Simulation summary

Q: What does r2SCAN meta-GGA give for Zr2S3Cl (R-3m)?
A: The root-mean-square band velocity at EF is 3.19 10⁵ m/s, the unscreened plasma frequency along a is 2.75 eV, the plasma frequency along the b axis is 2.75 eV and the intraband plasma frequency for c-axis polarisation is 1.95 eV.

Task: estimate the r2SCAN+rVV10 result for ordered In2Te3.5Se1.5 (Pm).
Answer: calculated electronic band gap 1.3 eV